1. As4Be2SiSn [I-4]: DFT (PBEsol) formation enthalpy -0.17 eV atom⁻¹
2. Ag3AsSe4 [P-43m]: DFT (LDA) DOS near EF (about ±0.4 eV) 0.450 states/eV per atom